Simulation summary

We ran SevenNet-l3i5 (machine-learned potential) on a (100)-oriented intermetallic Ta2NbMo5 surface (I4/mmm) (d_slab = 11.2 Å) and found that its γ_surf is 2.3 J m-2.
When a (001)-oriented intermetallic Ta6W5Ru surface (Immm) (d_slab = 20.3 Å) is calculated with N12 (remark: doubtful: it includes the strain energy of another functional's geometry), the γ_surf is 3.4 J m-2.
When a (10-11)-oriented intermetallic Pt2CuIn4 surface (R-3m) (d_slab = 11.0 Å) is calculated with r2SCAN+SOC (remark: doubtful: it includes the strain energy of another functional's geometry), the γ_surf is 0.8 J m-2.
When a (101)-oriented intermetallic V5Pt4Ni surface (P4/mmm) (d_slab = 7.9 Å) is calculated with BEEF-vdW (remark: doubtful: it includes the strain energy of another functional's geometry), the γ_surf is 2.4 J m-2.
We ran PET-OMat-S (machine-learned potential) on the (010) surface plane of Li2Ba2ZrS5 (lithium barium zirconium sulfide) (C2/m) (d_slab = 4.0 Å) and found that its γ_surf is 0.4 J m-2.
When a (110)-oriented intermetallic Pt3CuAl2 surface (P4/mmm) (d_slab = 6.0 Å) is calculated with HSE12s+SOC (remark: doubtful: it includes the strain energy of another functional's geometry), the γ_surf is 1.7 J m-2.
We ran HISS on the (110) surface plane of Sn2Zr3Se8 (tin zirconium selenide) (C2/m) (d_slab = 20.0 Å) (remark: doubtful: it includes the strain energy of another functional's geometry) and found that its γ_surf is 0.4 J m-2.
When a (010)-oriented intermetallic CuIn3 surface (P21/m) (d_slab = 3.9 Å) is calculated with hybrid DFT (HSE06) (remark: doubtful: it includes the strain energy of another functional's geometry), the γ_surf is 0.8 J m-2.
When the (11-20) surface plane of KZnSb (potassium zinc antimonide) (P63/mmc) (d_slab = 6.7 Å) is calculated with hybrid DFT (HSE06), the γ_surf is 0.4 J m-2.
When a (110)-oriented Tl2ReCl2Br4 surface (C2/m) (d_slab = 11.5 Å) is calculated with r2SCAN+rVV10 (remark: not the ground state), the γ_surf is 0.2 J m-2.
When the (10-10) surface plane of PtAl4Si (platinum aluminum silicide) (R-3m) (d_slab = 4.9 Å) is calculated with DFT (r2SCAN), the γ_surf is 1.3 J m-2.
We ran HISS on the (11-20) surface plane of RbCoBiCl6 (rubidium cobalt bismuth chloride) (P312) (d_slab = 10.0 Å) (remark: doubtful: it includes the strain energy of another functional's geometry) and found that its γ_surf is 0.2 J m-2.
When a (100)-oriented intermetallic ScZr2Ni2 surface (P4/mbm) (d_slab = 14.5 Å) is calculated with MACE-MPA-0 (machine-learned potential), the γ_surf is 1.5 J m-2.
We ran DFT (LDA) on the (101) surface plane of WRu3Si2 (tungsten ruthenium silicide) (P4/mmm) (d_slab = 11.0 Å) (remark: doubtful: it includes the strain energy of another functional's geometry) and found that its γ_surf is 3.1 J m-2.
We ran HSE12s on a (11-20)-oriented intermetallic BaMgZn2Ga2 surface (P-3m1) (d_slab = 6.6 Å) (remark: doubtful: it includes the strain energy of another functional's geometry) and found that its γ_surf is 0.7 J m-2.
We ran hybrid DFT (HSE06) on the (110) surface of AgAs2 (P21/c) (11.9 Å film) (remark: doubtful: it includes the strain energy of another functional's geometry) and found that its γ_surf is 0.7 J m-2.